DFT results

Within DFT-r2SCAN, Ir incorporated on the Ti sublattice (Ir_Ti) in rutile (titania) (μ_tot(q = 0) = 1 μB, μ_tot(q = -1) = 0 μB) (remark: depends on the cell's size; such barriers missed their lab check, and real ones can be far lower) is found to have a classical barrier to electron trapping by the defect in charge state 0, from configuration-coordinate curves of 0.11 eV and a Marcus barrier for electron capture in charge state 0 of 0.10 eV.